According to HISS, the (100) intermetallic Fe3Ir8 surface [C2/m] (12.2 Å thick film) has a magnetization M of 1.2 μB/atom.
At the HSE06 hybrid DFT level, the (10-10) surface of HfZr2Co3 [P-3m1] (3.8 Å film) (remark: doubtful: it includes the strain energy of another functional's geometry) shows a γ_surf of 2.4 J m⁻².
At the PET-OMAD-S (machine-learned potential) level, an As-on-Si substitution (next to 3 Co and 1 Ni) in tantalum cobalt nickel silicide (TaCoNiSi3) [R3m] (1-in-12 replacement) shows an energy of substitution of 0.8 eV.
According to MACE-MPA-0+D3(BJ) (machine-learned potential), a Ca-on-La substitution (8-fold site) in LaTaN2O [Pmc21] (1-in-8 replacement) (remark: doubtful) has an energy of substitution of 1.5 eV.
According to HSE06 hybrid DFT, intermetallic Sr2AgGa [Amm2] has a density of electronic states g(E) within roughly 0.4 eV on either side of the Fermi level of 0.646 states/eV per atom.
According to DFT (PBEsol), a neutral Bi antisite on the W site in bismuth tungsten oxide (Bi2WO6) [P42/mnm] (periodic cell with 36 atoms) has a computed widest band gap in the vicinity of the Fermi level of 0.632 eV and a computed occupied-unoccupied gap of 0.000 eV.
At the HSE06 hybrid DFT level, Mn substituting for Cu in Ir4Cu3O12 [Im-3] (1 in 6) (remark: doubtful: the cell isn't fully relaxed) shows a density of electronic states g(E) within roughly 0.4 eV on either side of the Fermi level of 0.175 states/eV per atom, a DOS spin polarization near EF of -10.96 %, a net spin magnetization integrated over the cell of 11.46 μ_B and a maximum spin magnetic moment on a single atom of 3.515 μ_B.
According to HSE06 hybrid DFT, the (110) full-Heusler MnCo2Al surface (6.0 Å thick film) has a computed Eg of 0.0 eV.
According to revTPSS, the (010) facet of lead tin sulfide (Pb2SnS3) [Pmmn] (18.6 Å thick film) has an electron affinity of 3.0 eV.
At the HSE06 hybrid DFT level, intermetallic Mg5Ag4Zn [P4/mmm] shows a density of electronic states g(E) within roughly 0.2 eV on either side of the Fermi level of 0.218 states/eV per atom.
According to r2SCAN meta-GGA, the (110) facet of cesium silver bromide (Cs5AgBr4) [I4/mmm] (10.8 Å thick film) has a mean nearest-neighbour distance of 3.640 Å, a film thickness (nucleus to nucleus) of 7.602 Å and a minimum nearest-neighbour distance of 3.623 Å.
According to PBEsol+DMFT, Y2MnSe2S2 [Imma] has a computed Eg of 1.6 eV.